Simulation summary

With r2SCAN+rVV10 on rescaled rev-vdW-DF2 geometries, we obtain for a layer of atomic H on the TiN(100) surface (hydrogen coverage 9.8 nm⁻²) (remark: the same calculation in rev-vdW-DF2 missed its lab check on pure metals; metastable, as a structure with two adatoms bonded lies lower) a ΔE_ads per H atom referenced to ½ H2(g), exothermic negative of 0.29 eV.
Calculations on subsurface N_i beneath Ni/Si-terminated NiSi(010) (axes b < a < c, weakest-bound atom of a 5.2 N atoms/nm² adlayer (3 per cell), rest left on the surface, most stable site within 2.15 Å below the surface) with rev-vdW-DF2 (remark: this method missed its lab check on pure metals) yield a ΔE relative to on-surface N of 2.23 eV.
Calculations on silver atom replacing aluminum at the Σ3 [1-10](111) symmetric tilt grain boundary in NiAl of CsCl type (solute swapped for an Al atom 1.8 Å from the plane of the boundary, one per 0.57 nm² of boundary area) with r²SCAN (remark: not checked against measurements) yield a segregation energy relative to a substitutional site in bulk NiAl (negative = favorable segregation) of -0.03 eV.
Calculations on the etch step (*Ge)2(*GeH)Ge• + C2F6(g) → (*Ge)2(*GeH)GeF + CF3(CF2)(g) (the dangling bond taking F from C2F6) on Ge(100)(2×1) with two H atoms per dimer (one on each Ge) (simulation box with 1.28 nm² in-plane area) with HSE06-D3(BJ)//r2SCAN+rVV10 (remark: its k-points omit Γ, so the gap may be too wide) yield an E_LUMO of the reacted slab (E_vac = 0, any gas product removed) of -3.67 eV.